Computed values

Rh4La3Ge4 (No. 71), relaxed using the r2SCAN functional, a the shortest axis and c the longest by HSE06 + Boltzmann transport with a constant mean free path (remark: the same calculation in r2SCAN missed its lab check; so anisotropic that a polycrystal's value can lie far from the mean) → ordinary weak-field Hall coefficient at 295 K (negative if electron-like) (field along a) 12.4 ×10⁻¹⁰ m³/C, ordinary weak-field Hall coefficient at 295 K (negative if electron-like) (field along b) -0.726 ×10⁻¹⁰ m³/C, ordinary weak-field Hall coefficient at 295 K (negative if electron-like) (field along c) -2.46 ×10⁻¹⁰ m³/C, ordinary weak-field Hall coefficient at 295 K (negative if electron-like) (averaged over directions) 3.08 ×10⁻¹⁰ m³/C
TaS3 (No. 12), r2SCAN-optimized geometry with lattice parameters b < c < a by PBEsol + Boltzmann transport with a constant mean free path (remark: the same calculation in r2SCAN missed its lab check; without dispersion, so weakly bound layers or chains may lie too far apart; the mean Hall coefficient's sign depends on the scattering that is assumed; may not be converged; so anisotropic that a polycrystal's value can lie far from the mean; numerically unsure, as it hardly conducts in one direction) → ordinary weak-field Hall coefficient at 295 K (negative if electron-like) (averaged over directions) 10.4 ×10⁻¹⁰ m³/C